DFT results

Calculations on La5Cu2Al (I4/mcm) with DFT (r2SCAN) yield an average La Bader charge of 0.88 e, an average Cu Bader charge of -1.36 e and an average Al Bader charge of -1.69 e.